Computed values

When Al2TiTe4 in R3m is calculated with rev-vdW-DF2, the net magnetization is 0.0 Bohr magnetons per atom.
We ran HSEsol on Mg13InTe7Se7 in R3 and found that its heat of formation is -1.1 eV/atom.
When the Sr23SiO24(110) surface in Amm2 is calculated with r2SCAN meta-GGA, the surface energy γ is 1.1 J/m².
When In2Ga13RhO24 in P1 is calculated with r2SCANh, the volume per atom is 11 Å^3/atom.
We ran r2SCAN+rVV10 on Ba3AlO3NHF in Cmce and found that its volume per atom is 15 Å^3/atom.
We ran a learned potential, on a structure that the potential relaxed and DFT didn't on KMn2Fe8GaSb4 in P4/m and found that its MLIP-relaxed volume (no DFT relaxation) is 17.12 Å^3/atom, its formation energy from a machine-learning potential on its own relaxed structure without DFT relaxation is 0.009 eV/atom and its ΔE_MLIP vs. competing phases (MLIP-relaxed, not DFT-relaxed) is 158 meV atom⁻¹.
We ran r2SCAN meta-GGA on scandium(III) telluride (Sc2Te3) in R-3m and found that its bulk modulus K is 22 GPa.
We ran r2SCAN+U on CoScAlO4 in P2/m and found that its net magnetization is 0.0 Bohr magnetons per atom.
When BaSrPdTiO6 in F-43m is calculated with r2SCAN meta-GGA, the shear modulus G is 102 GPa and the E is 256 GPa.
When the Hf5Zr2N2(401) surface in C2/m is calculated with r2SCAN meta-GGA, the vacuum work function is 3.6 eV.
We ran rev-vdW-DF2 on Cu2SeBr in R3m and found that its net magnetization is 0.0 Bohr magnetons per atom.
When Se8S in C2 is calculated with r2SCAN+rVV10, the volume per atom is 27 Å^3/atom.